When monoclinic Ca3Au4P2 (space group C2/m) is calculated with r2SCAN, the average partial charge on calcium by Bader partitioning is 1.48 e, the average partial charge on gold by Bader partitioning is -0.73 e and the average partial charge on phosphorus by Bader partitioning is -0.76 e.